Sc<sub>8</sub>Zr<sub>2</sub>In [C2/m] was studied in r2SCAN, where its mean Bader charge (Sc) equals 0.81 e, its mean Bader charge (Zr) equals -1.95 e and its mean Bader charge (In) equals -2.39 e. Within r²SCAN+U+rVV10, Mn<sub>2</sub>IBrCl<sub>2</sub> [R3m] is found to have an electron density of states mass of 4.4 m_e, an effective density of conduction states at 300 K of 2.3e+20 per cm³, a distance to the next conduction band of its spin of 0.70 eV, a distance to the conduction bottom of the other spin of 0.06 eV, a hole mass of 1.2 m_e and a hole density of states mass of 2.0 m_e. Sc<sub>2</sub>WC<sub>3</sub> [Pbam] was studied in r2SCAN, where its mean Bader charge (Sc) equals 1.67 e, its mean Bader charge (W) equals 1.33 e and its mean Bader charge (C) equals -1.55 e. RbAuPuS<sub>3</sub> [Cmcm] was studied in r²SCAN+rVV10 shifted to the HSE06 gap, where its refractive index at long wavelengths equals 2.71, its electronic permittivity equals 7.37, its refractive index at 589 nm equals 2.49, its birefringence at long wavelengths equals 0.728, its birefringence at 589 nm equals 0.231 and its onset of direct absorption at 1 per μm equals 1.52 eV. Within r2SCAN, Mg<sub>3</sub>Si<sub>6</sub>P<sub>8</sub> [P4<sub>3</sub>32] is found to have a mean Bader basin volume (Mg) of 7.0 Å³, a mean Bader basin volume (Si) of 11.1 Å³ and a mean Bader basin volume (P) of 34.0 Å³. Within r2SCAN, Ti<sub>3</sub>Ru<sub>4</sub>Al [I4/mmm] is found to have a states at the Fermi level of 0.33 per eV per atom. Ti3TcZn2 [P4/mmm, tetragonal] was studied in r2SCAN, where its volume equals 15.2 Å³ per atom. Within r2SCAN, Sr<sub>2</sub>Mg<sub>12</sub>In<sub>7</sub> [P-3] is found to have a mean Bader basin volume (Sr) of 22.3 Å³, a mean Bader basin volume (Mg) of 9.6 Å³ and a mean Bader basin volume (In) of 54.8 Å³. CuSF [P-1] was studied in r2SCAN, where its bulk modulus equals 70 GPa. Within r²SCAN shifted to the HSE06 gap, clinopyroxene CaMgGe<sub>2</sub>O<sub>6</sub> is found to have a refractive index at 589 nm (at 14° from a) of 1.75, a refractive index at 589 nm (along b) of 1.77 and a refractive index at 589 nm (at 24° from c) of 1.78. Within r2SCAN, Mg<sub>2</sub>Sn<sub>5</sub> [Pmmn] is found to have a resistivity times mean free path along worst axis of 24.2 ×10⁻¹⁶ Ω m². USn2S4 [Pbam] was studied in HSE06, where its theoretical band gap equals 1.66 eV.